crystal; system; theory; remark; result
glassy GeSe2; reaction Se-Se + CH3OH → Se-OCH3 + H-Se of one molecule with one Se-Se bond, at one 2.35 Å bond picked as typical, with the attacked Se bonded to 1 Se and 1 Ge, and the leaving Se to 1 Se and 1 Ge at an angle of 100° to the bond, in the product; r2SCAN+rVV10; a learned potential made the glass; "attacked-Se Bader charge 0.26 e; Bader charge of the leaving selenium -0.16 e; atoms-in-molecules (AIM) net charge of the molecule's oxygen -1.00 e; Bader charge on the transferred H atom -0.05 e"
amorphous As2Se3; reaction Se-Se + H2 → Se-H + H-Se of one molecule with one Se-Se bond, at one 2.37 Å bond picked for a low transition state, with the attacked Se bonded to 1 Se and 1 As, and the leaving Se to 1 Se and 1 As at an angle of 86° to the bond, with the molecule beside it, before it reacts; r2SCAN+rVV10; a learned potential made the glass; "attacked-Se Bader charge -0.14 e; Bader charge of the leaving selenium -0.19 e; Bader charge of the molecule-derived attacking H -0.02 e; Bader charge on the transferred H atom -0.01 e"